Calculated properties

We ran r2SCAN+rVV10 on an isolated Mo adatom on Cu(100) with 25% Al in the top layer (remark: not checked against measurements; the added element's arrangement is assumed) and found that its ΔE_hop, easy direction is 0.496 eV and its activation barrier for atomic exchange between the adatom and the surface layer is 0.486 eV.

When a single Mo adatom on Al(1 ML, pseudomorphic)/Ru(0001) is calculated with PBEsol (remark: not checked against measurements; functionals disagree on its spin; the added element's arrangement is assumed), the ΔE_hop, easy direction is 0.197 eV.

When a single Ru adatom on W(110) with Bi in a quarter of its top layer is calculated with RPBE (remark: not checked against measurements; the adatom is metastable, as it's lower once it enters or rearranges the surface; it may sink or react before it hops; probably depends on the cell's size; the added element's arrangement is assumed), the ΔE_hop, easy direction is 1.270 eV and the activation barrier for atomic exchange between the adatom and the surface layer is 0.219 eV.

When Ru/Ir(111) (single adatom, 3% biaxial compression) is calculated with PBEsol (remark: not checked against measurements), the ΔE_hop, easy direction is 0.212 eV.

We ran r2SCAN+rVV10 on a single W adatom on one layer of pseudomorphic Ta on Mo(110) (remark: not checked against measurements; the added element's arrangement is assumed) and found that its ΔE_hop, easy direction is 0.600 eV.

We ran r2SCAN+rVV10 on a single Mo adatom on Ru(1 ML, pseudomorphic)/Ta(110) (remark: not checked against measurements; the adatom is metastable, as it's lower once it enters or rearranges the surface; it may sink or react before it hops; the slab's magnetism may be an artefact; the clean slab's structure differs between functionals; the added element's arrangement is assumed) and found that its ΔE_hop, easy direction is 0.535 eV.